DFT results

compound, space group, system, theory, remark, result
Ba5Si2N6, P212121, "Al on Si's site, site 4a at 0.19 0.38 0.15, in equilibrium with the phases into which the crystal would decompose", r2SCAN with HSE06 band edges, -, E_form at the VBM (q = +2) 0.54 eV; E_form at the VBM (q = 0) 0.99 eV; E_form at the VBM (q = -1) 1.69 eV
Co₅Sb₅V₄, I4̄, "(120) face, Co5Sb5V4 termination above Co5Sb5V4, from the bulk band edges", r2SCAN, -, EA 3.9 eV
W(S₀.₃₇₅Se₀.₆₂₅)₂, P6₃/mmc, disordered solid solution, r2SCAN+rVV10, -, average tungsten–sulfur nearest-neighbour (NN) separation 2.41 Å; average tungsten–selenium nearest-neighbour (NN) separation 2.53 Å
MnFe5, Amm2, "(102) surface, ending in Fe over Fe and 2 Fe", r2SCAN, -, work function Φ 4.2 eV
η-carbide-type Cu₃OTi₃, -, "(100) face, Cu₂O₂ termination above 2 Cu and, on the other side, 2 Cu termination above Ti", r2SCAN, -, γ_avg 2.07 J m-2; mean tensile surface stress τ (in-plane average) 1.3 N/m
Ba₂FInO₃, P4/nmm, "S_{F}, in the growth that favours it most", r2SCAN with HSE06 band edges, further charges may be stable, midgap formation energy 0.83 eV
BiInSe3, R3m, Sn on In's site, r2SCAN+rVV10 with HSE06 band edges, -, full width at half maximum of the emission band at 300 K for hole capture at charge 0 0.29 eV
BaPt₂YZn₂, P3̄m1, "(101̄1) face, Y termination above Pt", r2SCAN, -, work function Φ 2.9 eV